Computed values

Compound; Symmetry; Method; E_form [eV/atom]
trigonal Eu2IF3; P-3m1; r²SCAN+rVV10; -3.58
LaNi2Al2; I4/mmm; DFT-r2SCAN; -0.47
triclinic Sr2CmTaO6; P1; DFT-r2SCAN; -3.32
tetragonal BaCrO2; P4/mmm; DFT-r2SCAN; -2.40
rhombohedral Tm2Sc3S5; R-3m; DFT-PBE; -1.91
cubic DyCu3Mn4O12; Im-3; DFT-r2SCAN; -1.93
Hf6Ir7Al16; Fm-3m; DFT-r2SCAN; -0.90
rhombohedral Mn(AsF6)2; R-3; r²SCAN+U; -2.44
Pd3Zn; I4/mmm; DFT-r2SCAN; -0.34
monoclinic KAlS2; C2/c; DFT-PBE; -1.30
orthorhombic Sr3Co2O5Cl2; Immm; DFT-PBE; -1.98
orthorhombic CsSn2I5; Cmmm; r²SCAN+rVV10; -0.82